Simulation summary

compound & case & theory & remark & result \\
\hline
otherwise H-covered Si(001)-2×1 & reaction NH3(g) → NH2* + H* (dissociative adsorption) at neighbouring atoms of two dimers in one row (bare Si and bare Si), 2.36 nm² cell & transition-state theory on rev-vdW-DF2//r²SCAN+rVV10 & r2SCAN+rVV10 missed its lab check on barriers & log10 of the rate constant of crossing the barrier in s⁻¹ (from the adsorbed state, 400 °C) 10.8; log10 of the rate constant of crossing the barrier in s⁻¹ (from the adsorbed state, 600 °C) 11.3; log10 of the rate constant of crossing the barrier in s⁻¹ (from the adsorbed state, 800 °C) 11.5; log10 of the rate constant of crossing the barrier in s⁻¹ (from the adsorbed state, 1000 °C) 11.7 \\
otherwise H-covered Si(001)-2×1 & reaction SbH3(g) → SbH2* + H* (dissociative adsorption; SbH2 goes to the Ge atom and H to the Si atom) at the two atoms of one dimer (bare Si and bare Ge), 2.36 nm² cell & transition-state theory on ωB97M-V//r²SCAN+rVV10 & r2SCAN+rVV10 missed its lab check on barriers & log10 of the rate constant of crossing the barrier in s⁻¹ (from the adsorbed state, 800 °C) 9.7; log10 of the rate constant of crossing the barrier in s⁻¹ (from the adsorbed state, 1000 °C) 10.1 \\
hydroxylated α-cristobalite SiO$_2$(101) with 4.9 single silanols per nm² & reaction Si-O-H* + HfCl4 → Si-O-HfCl3* + HCl (next cycle's ligand exchange; following O-H* + SiCl4 → O-SiCl3* + HCl and then O-SiCl3* + H2O → O-SiCl2(OH)* + HCl and then O-SiCl2(OH)* + H2O → O-SiCl(OH)2* + HCl and then O-SiCl(OH)2* + H2O → O-Si(OH)3* + HCl; the grafted Si is bonded to one O of the surface), lateral cell area of 1.63 nm² & transition-state theory on r²SCAN+rVV10 & this method missed its lab check on barriers & log10 of the rate constant of crossing the barrier in s⁻¹ (from the adsorbed state, 100 °C) 2.0; log10 of the rate constant of crossing the barrier in s⁻¹ (from the adsorbed state, 200 °C) 4.3; log10 of the rate constant of crossing the barrier in s⁻¹ (from the adsorbed state, 300 °C) 5.8; log10 of the rate constant of crossing the barrier in s⁻¹ (from the adsorbed state, 400 °C) 6.9 \\